First-principles data

Within r²SCAN with HSE06 band edges, a calcium vacancy defect in Ca3O7Ti2 (Cmc2_1) (site 8b at 0.19 0.24 0.08, in the growth that favours it most) is found to have a formation energy with the Fermi level at midgap of 1.69 eV.